DFT results

Hf2Ni2Sn [P4/mbm] (+1.5% uniaxial strain along [100]) was studied in DFT (PBE), where its lattice constant c equals 3.374 Å, its density equals 11.53 g/cm³, its mean distance to the nearest neighbour equals 2.638 Å, its shortest distance from Ni to its first shell of neighbours equals 2.527 Å, its longest distance from Ni to its first shell of neighbours equals 2.838 Å and its mean transverse strain equals -0.492 %.
Hg₅S₄Te [I-4m2, #119] (+1% (100) biaxial strain) was studied in DFT (r2SCAN), where its lattice constant c equals 30.28 Å, its density equals 7.420 g/cm³, its mean distance to the nearest neighbour equals 2.615 Å, its shortest distance from S to its first shell of neighbours equals 2.588 Å, its longest distance from S to its first shell of neighbours equals 2.603 Å and its strain normal to the (100) plane equals -1.041 %.
ThMn12-type Be₁₂Ti (+0.75% (100) biaxial strain) was studied in DFT (PBE), where its lattice constant c equals 4.197 Å, its density equals 2.291 g/cm³, its mean distance to the nearest neighbour equals 2.172 Å, its shortest distance from Ti to its first shell of neighbours equals 2.563 Å, its longest distance from Ti to its first shell of neighbours equals 2.800 Å and its strain normal to the (100) plane equals -0.088 %. As measured, unstrained Be12Ti (I4/mmm) has a density of 2.28 g/cm³ (ceramic). As measured, unstrained Be12Ti (ThMn12 type, I4/mmm) has a = 7.36, c = 4.195 Å.
sodium indate [R-3m, #166] (uniaxial [11-20] strain of -2%) was studied in DFT (PBEsol), where its lattice constant c equals 16.46 Å, its density equals 5.715 g/cm³, its mean distance to the nearest neighbour equals 2.251 Å, its shortest distance from In to its first shell of neighbours equals 2.195 Å, its longest distance from In to its first shell of neighbours equals 2.222 Å and its mean transverse strain equals 0.521 %. As measured, unstrained NaInO2 (CsCl2I type, R-3m) has a = 3.235, c = 16.35 Å.
Within PBE+D3(BJ), WMo₂ReS₈ [P-6m2, #187] (uniaxial [11-20] strain of +2%) is found to have a lattice constant c of 23.91 Å, a density of 6.519 g/cm³, a mean distance to the nearest neighbour of 2.394 Å, a shortest distance from Re to its first shell of neighbours of 2.385 Å, a longest distance from Re to its first shell of neighbours of 2.394 Å and a mean transverse strain of -0.356 %.
Within DFT (PBEsol), AuCdSn₂ [P-3m1, #164] (-3% (10-10) biaxial strain) is found to have a lattice constant c of 5.440 Å, a density of 9.474 g/cm³, a mean distance to the nearest neighbour of 2.780 Å, a shortest distance from Sn to its first shell of neighbours of 2.839 Å, a longest distance from Sn to its first shell of neighbours of 3.066 Å and a strain normal to the (10-10) plane of 4.040 %.
AlLuO₃ [P3m1, #156] was studied in DFT (PBEsol) (remark: doubtful), where its lattice constant c equals 6.273 Å and its mean distance from the Al site to its 7 nearest neighbours equals 2.329 Å.
Within DFT (PBEsol), Na₂F₃ [R-3c, #167] (remark: doubtful) is found to have a lattice constant c of 13.79 Å.
Within rev-vdW-DF2, SnS [P63mc] (remark: doubtful) is found to have a lattice constant c of 7.947 Å.
Within DFT-LDA, Co₃Ni₂Si₁₀ [R-3m, #166] (-4.5% (11-20) biaxial strain) is found to have a lattice constant c of 43.92 Å, a density of 5.430 g/cm³, a mean distance to the nearest neighbour of 2.201 Å, a shortest distance from Si to its first shell of neighbours of 2.179 Å, a longest distance from Si to its first shell of neighbours of 2.645 Å and a strain normal to the (11-20) plane of 3.467 %.
TiWC [P3m1, #156] (-1% (10-10) biaxial strain) was studied in DFT (r2SCAN), where its lattice constant c equals 4.772 Å, its density equals 10.90 g/cm³, its mean distance to the nearest neighbour equals 2.108 Å, its shortest distance from Ti to its first shell of neighbours equals 2.101 Å, its longest distance from Ti to its first shell of neighbours equals 2.118 Å and its strain normal to the (10-10) plane equals 0.745 %.
BaSr₂Ru₃O₉ [P4/mmm, #123] (+1% (100) biaxial strain) was studied in DFT (PBEsol), where its lattice constant c equals 11.95 Å, its density equals 6.811 g/cm³, its mean distance to the nearest neighbour equals 2.126 Å, its shortest distance from Sr to its first shell of neighbours equals 2.738 Å, its longest distance from Sr to its first shell of neighbours equals 2.797 Å and its strain normal to the (100) plane equals -0.651 %.